Calculated properties

the aqueous cleavage of the Si-O bond of Si(NH2)3-OSiH3 (a cluster model of silicon oxynitride) by water (helped by H3PO4), 3 further explicit waters, etchant at 1 mol/L, associative path
functional: ωB97M-V/C-PCM//B3LYP-D4
remark: this method missed its lab check; in ωB97M-V/SMD it lies below a neighboring minimum, so is no barrier from that side
Gibbs energy ΔG of transition state 3 (involving 2 hydrogen transfers) at 25 °C referenced to the reactants at infinite separation: 20.6 kJ mol⁻¹
free energy of the H-transfer transition state TS4 relative to the isolated reactants at 25 °C: -24.7 kJ mol⁻¹

aqueous Si–N bond cleavage in SiF3-NHSiH3 (Si3N4 cluster model) by H2O with the assistance of HF, explicit solvation by 3 further H2O, 1 mol dm⁻³ etchant, by an associative mechanism
functional: DLPNO-CCSD(T)/CBS//B3LYP-D4 plus ωB97M-V/SMD solvation
remark: this method missed its lab check; no saddle was found, so a constrained structure stands in for it
ΔG(TS3, Si–N cleavage) vs. separated reactants at 25 °C: 10.1 kJ mol⁻¹